Crystal & Space group & Case & Theory & Remark & E$_{seg}$ per C atom (bulk → relaxed cleavage surface, negative values weaken cohesion) [eV] & Relative change in relaxed cleavage energy compared with the pristine crystal [%] & Energy per unit cross-sectional area to cleave into two relaxed surfaces [J m-2] \\
\hline
TaN & P$\bar{6}$m2 & cleavage fracture along a (10$\bar{1}$0) sheet of C_i defects, WC-type, C at 2.95 atoms/nm² (1 per 4 primitive cells of the plane), neutral cell, cleavage between planes 1.70 Å apart, N outermost on one fracture face and Ta on the other & PBEsol on rescaled r²SCAN geometries & not checked against measurements; may be of another magnetic state; the clean faces are a reconstruction, which may need heat to form & -2.33 & -26.5 & 3.09 \\